crystal  system  theory  remark  result
vanadium–technetium neutral-atom pair in isolation  lowest electronic state found, the interaction energy over the bare nuclei's repulsion  scalar-relativistic r²SCAN  not checked against measurements; r2SCAN's free V atom has a configuration that isn't the lowest in CCSD(T); r2SCAN's free Tc atom has a configuration that isn't the lowest in CCSD(T)  screening function χ at an internuclear separation of 1.5 Å -2.25e-05; screening function χ at an internuclear separation of 1.6 Å -0.000287
neon–antimony neutral-atom pair in isolation  lowest electronic state found, the interaction energy over the bare nuclei's repulsion  scalar-relativistic r²SCAN  not checked against measurements  screening function χ at an internuclear separation of 1.8 Å 0.000976; screening function χ at an internuclear separation of 2 Å 0.000667; screening function χ at an internuclear separation of 2.2 Å 0.000408; screening function χ at an internuclear separation of 2.4 Å 0.000243; screening function χ at an internuclear separation of 2.6 Å 0.000141; screening function χ at an internuclear separation of 2.8 Å 7.88e-05
xenon–cesium neutral-atom pair in isolation  lowest electronic state found, the interaction energy over the bare nuclei's repulsion  scalar-relativistic r²SCAN  not checked against measurements  screening function χ at an internuclear separation of 3.75 Å 7.25e-06; screening function χ at an internuclear separation of 4 Å 3.68e-06
chlorine–ruthenium neutral-atom pair in isolation  lowest electronic state found, the interaction energy over the bare nuclei's repulsion  scalar-relativistic r²SCAN  not checked against measurements  screening function χ at an internuclear separation of 2 Å -0.000610
zinc–arsenic neutral-atom pair in isolation  lowest electronic state found, the interaction energy over the bare nuclei's repulsion  scalar-relativistic r²SCAN  not checked against measurements  screening function χ at an internuclear separation of 2 Å 4.84e-05; screening function χ at an internuclear separation of 2.2 Å -3.28e-05; screening function χ at an internuclear separation of 2.4 Å -7.91e-05
nitrogen–iodine neutral-atom pair in isolation  lowest electronic state found, the interaction energy over the bare nuclei's repulsion  scalar-relativistic r²SCAN  not checked against measurements  screening function χ at an internuclear separation of 1.1 Å 0.00871; screening function χ at an internuclear separation of 1.2 Å 0.00554; screening function χ at an internuclear separation of 1.3 Å 0.00330; screening function χ at an internuclear separation of 1.4 Å 0.00176; screening function χ at an internuclear separation of 1.5 Å 0.000725; screening function χ at an internuclear separation of 1.6 Å 4.48e-05
scandium–lanthanum neutral-atom pair in isolation  lowest electronic state found, the interaction energy over the bare nuclei's repulsion  scalar-relativistic r²SCAN  not checked against measurements; r2SCAN's free La atom has a configuration that isn't the lowest in CCSD(T)  screening function χ at an internuclear separation of 1.6 Å 0.00126; screening function χ at an internuclear separation of 1.8 Å 0.000504; screening function χ at an internuclear separation of 2 Å 7.29e-05; screening function χ at an internuclear separation of 2.2 Å -0.000129; screening function χ at an internuclear separation of 2.4 Å -0.000223
Pt–Pt pair (neutral atoms, isolated)  lowest electronic state found, the interaction energy over the bare nuclei's repulsion  scalar-relativistic r²SCAN  not checked against measurements  screening function χ at an internuclear separation of 0.45 Å 0.0409; screening function χ at an internuclear separation of 0.5 Å 0.0316; screening function χ at an internuclear separation of 0.6 Å 0.0195; screening function χ at an internuclear separation of 0.7 Å 0.0126; screening function χ at an internuclear separation of 0.8 Å 0.00832; screening function χ at an internuclear separation of 0.9 Å 0.00556
calcium–ruthenium neutral-atom pair in isolation  lowest electronic state found, the interaction energy over the bare nuclei's repulsion  scalar-relativistic r²SCAN  not checked against measurements  screening function χ at an internuclear separation of 2 Å -0.000222
silicon–cobalt neutral-atom pair in isolation  lowest electronic state found, the interaction energy over the bare nuclei's repulsion  scalar-relativistic r²SCAN  not checked against measurements  screening function χ at an internuclear separation of 0.5 Å 0.0689; screening function χ at an internuclear separation of 0.6 Å 0.0477; screening function χ at an internuclear separation of 0.7 Å 0.0332
an isolated pair of neutral Sr and Hg atoms  lowest electronic state found, the interaction energy over the bare nuclei's repulsion  scalar-relativistic r²SCAN  not checked against measurements  screening function χ at an internuclear separation of 2.4 Å 0.000108; screening function χ at an internuclear separation of 2.6 Å 6.38e-05; screening function χ at an internuclear separation of 2.8 Å 3.03e-05; screening function χ at an internuclear separation of 3 Å 1.02e-05; screening function χ at an internuclear separation of 3.25 Å -3.27e-06; screening function χ at an internuclear separation of 3.5 Å -9.04e-06
silicon–ruthenium neutral-atom pair in isolation  lowest electronic state found, the interaction energy over the bare nuclei's repulsion  scalar-relativistic r²SCAN  not checked against measurements  screening function χ at an internuclear separation of 0.2 Å 0.251; screening function χ at an internuclear separation of 0.25 Å 0.192; screening function χ at an internuclear separation of 0.3 Å 0.151; screening function χ at an internuclear separation of 0.35 Å 0.122; screening function χ at an internuclear separation of 0.4 Å 0.100; screening function χ at an internuclear separation of 0.45 Å 0.0806
magnesium–copper neutral-atom pair in isolation  lowest electronic state found, the interaction energy over the bare nuclei's repulsion  scalar-relativistic r²SCAN  not checked against measurements  screening function χ at an internuclear separation of 0.45 Å 0.0841; screening function χ at an internuclear separation of 0.5 Å 0.0687; screening function χ at an internuclear separation of 0.6 Å 0.0473; screening function χ at an internuclear separation of 0.7 Å 0.0336; screening function χ at an internuclear separation of 0.8 Å 0.0233; screening function χ at an internuclear separation of 0.9 Å 0.0157
zirconium–bismuth neutral-atom pair in isolation  lowest electronic state found, the interaction energy over the bare nuclei's repulsion  scalar-relativistic r²SCAN  not checked against measurements; r2SCAN's free Zr atom has a configuration that isn't the lowest in CCSD(T); lacks spin-orbit coupling, which matters here  screening function χ at an internuclear separation of 1.8 Å 0.000455; screening function χ at an internuclear separation of 2 Å 0.000167; screening function χ at an internuclear separation of 2.2 Å 1.78e-07; screening function χ at an internuclear separation of 2.4 Å -8.26e-05
lithium–cobalt neutral-atom pair in isolation  lowest electronic state found, the interaction energy over the bare nuclei's repulsion  scalar-relativistic r²SCAN  not checked against measurements; r2SCAN's free Co atom has a configuration that isn't the lowest in CCSD(T)  screening function χ at an internuclear separation of 1.8 Å -0.00139; screening function χ at an internuclear separation of 2 Å -0.00240
barium–mercury neutral-atom pair in isolation  lowest electronic state found, the interaction energy over the bare nuclei's repulsion  scalar-relativistic r²SCAN  not checked against measurements  screening function χ at an internuclear separation of 0.9 Å 0.00813; screening function χ at an internuclear separation of 1 Å 0.00569; screening function χ at an internuclear separation of 1.1 Å 0.00400; screening function χ at an internuclear separation of 1.2 Å 0.00284; screening function χ at an internuclear separation of 1.3 Å 0.00204; screening function χ at an internuclear separation of 1.4 Å 0.00148